Task: estimate the RPBE result for ordered Sn0.125Si0.375Ge0.5 (P-43m) (remark: doubtful: it includes the strain energy of another functional's geometry).
Answer: mixing energy relative to SiGe and SnGe in the F-43m structure 40.56 meV/atom